GGA-PBEsol gives tetragonal CaAuMnSi2 (I-4m2) an enthalpy of formation of -0.45 eV per atom.

DFT-LDA predicts that cubic Sr2AgAl (Fm-3m) has an enthalpy of formation of -0.15 eV per atom.

r2SCAN meta-GGA gives Zr2CuAl2 (P4/mbm) an enthalpy of formation of -0.41 eV per atom.

r2SCAN meta-GGA predicts that tetragonal BeCdSi2P4 (I-4) has an enthalpy of formation of -0.32 eV per atom.

r2SCAN meta-GGA predicts that rhombohedral Pb5ZnS3Se3 (R3) has an enthalpy of formation of -0.53 eV per atom.

AM05 predicts that cubic Ta2WCo (Fm-3m) has an enthalpy of formation of -0.06 eV per atom.

r²SCAN+rVV10 predicts that tetragonal Al2Co (P4/mmm) has an enthalpy of formation of -0.35 eV per atom.

GGA-PBEsol predicts that monoclinic In3AlN2Sb2 (Pm) has an enthalpy of formation of -0.15 eV per atom.

OFR2 predicts that tetragonal Sc2HfCdC (P4/mmm) has an enthalpy of formation of -0.55 eV per atom.

rSCAN predicts that rhombohedral In7P2As2Sb3 (R3m) (remark: doubtful: it includes the strain energy of another functional's geometry) has an enthalpy of formation of -0.27 eV per atom.

PET-MAD-S 1.6 (machine-learned potential) predicts that CsK3Se2 (P-4m2) has an enthalpy of formation of -1.28 eV per atom.

vdW-DF-cx gives BaCa3Te4 (Pm-3m) an enthalpy of formation of -1.67 eV per atom.

HSE06 hybrid DFT gives orthorhombic Pb2SrS3 (Immm) an enthalpy of formation of -1.16 eV per atom.

DFT-LDA predicts that orthorhombic K2AgLiTeSe (I212121) has an enthalpy of formation of -0.97 eV per atom.

GGA-PBEsol predicts that tetragonal In3Zn2Sn (P4/mmm) has an enthalpy of formation of 0.09 eV per atom.

WC gives orthorhombic CsRb3H4Po4 (Imm2) (remark: doubtful: it includes the strain energy of another functional's geometry) an enthalpy of formation of -0.53 eV per atom.

r²SCAN+D3(BJ) gives Sr6AgN (C2/m) an enthalpy of formation of -0.27 eV per atom.

optPBE-vdW predicts that orthorhombic Ti3C (Cmmm) has an enthalpy of formation of -0.44 eV per atom.

r²SCAN+D3(BJ)-ATM gives monoclinic Ba2In2O5 (C2/m) an enthalpy of formation of -2.29 eV per atom.

r²SCAN+rVV10 gives C40 VSi2 an enthalpy of formation of -0.49 eV per atom. As measured, VSi2 (P6222) has a formation enthalpy of -30 kcal/mol (298 K).

MACE-MPA-0 (machine-learned potential) predicts that orthorhombic V2Al3Zn3 (C222) has an enthalpy of formation of -0.11 eV per atom.

DFT-LDA predicts that hexagonal LuAlSn (P-6m2) has an enthalpy of formation of -0.36 eV per atom.

DFT-LDA gives trigonal Zr4Si2CN (P-3m1) (remark: doubtful: it includes the strain energy of another functional's geometry) an enthalpy of formation of -1.20 eV per atom.

revTPSS predicts that orthorhombic Mg2Cd2ZnS5 (Imm2) (remark: doubtful: it includes the strain energy of another functional's geometry) has an enthalpy of formation of -0.96 eV per atom.